the reaction Al(CH3)2Cl* → Al(CH3)Cl* + CH3* on Al-terminated γ-TiAl(110) precovered with 8.8 CH3 per nm² (1.37 nm² cell) was studied in r²SCAN+rVV10//rev-vdW-DF2 (remark: the same calculation in rev-vdW-DF2 missed its lab check on clean surfaces' barriers; the layer has a lower arrangement that the search missed; the barrier may be too high, as the path starts above the reactants' lowest state; the saddle has no imaginary mode on a rigid slab; the surface itself rearranges; counts from the reactant's rearranged layer; the top may be too high, as its layer is in a higher form than the reactant's; the search may have missed a lower arrangement of the layer; may include a further rebuilding of the surface; the layer is metastable; any barrier to entering the layer is left out; DFT didn't follow the whole path; the slab's lower magnetic state isn't used), where its apparent activation energy relative to the gas-phase reactant equals -0.13 eV.
Within LAK on r²SCAN geometries, F-43m ZnTe containing 2.8×10²⁰ cm⁻³ of P_Te defects (1.56% of Te sites) (periodic array of neutral dopants, at the undoped r2SCAN+rVV10 lattice, no spin-orbit coupling) (remark: not checked against measurements) is found to have a cell volume times rms matrix element of the dopant potential between valence states separated by 0.45 Å⁻¹ and lying 0.14 eV from the band edge of 19 eV Å³.
Within LAK on r²SCAN geometries, a Zn atom (bonded to 4 O; 3.67 Å from the defect) at an O vacancy with one H 3.9 Å away (charge -1; as H on metal; the missing O was bonded to 4 Zn; the metals nearest to the vacant site are Zn at 1.6 Å, Zn at 1.8 Å, Zn at 1.9 Å, Zn at 2.1 Å and Zn at 2.9 Å) in amorphous GaZnO_x (Ga/Zn = 1/2) (remark: such values missed their lab check; a learned potential made the glass; it may ionize in a larger cell; metals trap two of the electrons, and in HSE06 such forms are almost never as stable as charge +1) is found to have a ⁶⁷Zn quadrupolar coupling constant C_Q of 14.7 MHz.
anatase TiO2 with 1 Be for Ti and 2 F for O in 16 formula units (lowest arrangement found, stress-free, space group P1, the ideal anatase cell's axes a ≤ b) was studied in LDA (remark: the same calculation in r2SCAN+rVV10 missed its lab check; the cell is polar, so this may be a frozen ferroelectric's response), where its proportion of the ionic dielectric response along c arising from the soft phonon equals 0.25.
An ordered monolayer of the phosphonic acid C11H25O3P (R-PO(OH)2 → RPO3H* + H*, R = undecyl, H* on a surface anion) on bare TiO2(110) in the rutile structure (5.23 molecules per nm², 2 per cell) was studied in r²SCAN+rVV10 on rev-vdW-DF2 geometries (remark: this kind of calculation missed its lab check; sensitive to the slab's thickness; such changes were mostly too negative; not every molecule is bonded to the surface; protons moved, so the layer isn't quite the equation's product), where its WF shift vs. uncoated substrate (flat-band vacuum-level step) equals -1.55 eV.
Within HSE06 on r²SCAN geometries, an In atom (bonded to 5 O and 1 H; to 5 O without the defect; 2.15 Å from the defect) at two interstitial H from a split H2 (charge 0; as one H on metal and a hydroxyl; the metals nearest to either H are Zn at 1.7 Å, In at 2.1 Å, In at 2.6 Å, In at 2.8 Å and In at 2.9 Å) in amorphous InZnO_x (In/Zn = 2/1) (remark: such values missed their lab check, which had only other elements; a learned potential made the glass) is found to have a nuclear quadrupole interaction constant C_Q(¹¹⁵In) of 162 MHz.
Iridium diffusing by the vacancy mechanism in niobium nitride (NbN) in P-6m2, no. 187 (on N's site, paired with a vacancy of N) was studied in r2SCAN (remark: not checked against measurements), where its vacancy–solute binding energy, positive for attraction equals 1.15 eV.
a vacant O site with 2 N occupying 2 adjacent O sites, near the amorphous HfO2/amorphous SiO2 interface (0.3 Å into the amorphous HfO2 from interface 1) was studied in HSE06 (remark: one site in one model), where its net magnetic moment (spin only) in charge state -1 equals 1 Bohr magnetons and its Hirshfeld spin on the main spin-bearing atom, Si, q = -1 equals 0.46 Bohr magnetons.